Computed values

Crystal	System	Method	Remark	Arrhenius activation energy of the reaction from the adsorbed state (250 °C) [eV]	Log10 of the rate constant of the reaction from the adsorbed state in s⁻¹ (250 °C)	Log10 of the reverse rate constant in s⁻¹ (250 °C)	Log10 of the forward rate per site in s⁻¹, ignoring the reverse reaction (250 °C)
amorphous SiO$_{2}$ with 4.1 OH/nm²	reaction O-H* + Mo(cht)(CO)3 → O-Mo(CO)3(cht·H)* (Mo(cht)(CO)3 = tricarbonyl(cycloheptatriene)molybdenum), A = 1.45 nm², P = 10 Pa	transition-state theory on rev-vdW-DF2//r²SCAN+rVV10	this method missed its lab check on sticking probabilities; a lower path may exist; one patch of a glass that a learned potential made; the slab has a lower form	0.97	4.5	3.8	-1.6